Simulation summary

Compound & Symmetry & Case & Functional & Result \\
\hline
double perovskite tricalcium tellurate & - & mobile holes (h⁺) & HSE06+SOC & S (900 K, doping 1e+18 cm⁻³) 856 μV/K; S (900 K, doping 1e+19 cm⁻³) 658 μV/K; S (900 K, doping 1e+20 cm⁻³) 459 μV/K; S (900 K, doping 1e+21 cm⁻³) 260 μV/K \\
monoclinic lithium chromium diphosphate (LiCrP$_{2}$O$_{7}$) & P2$_{1}$, monoclinic & - & r²SCAN+U & average frequency weighted by the Li partial VDOS 358 1/cm; average frequency weighted by the Cr partial VDOS 318 1/cm; average frequency weighted by the P partial VDOS 648 1/cm; average frequency weighted by the O partial VDOS 537 1/cm \\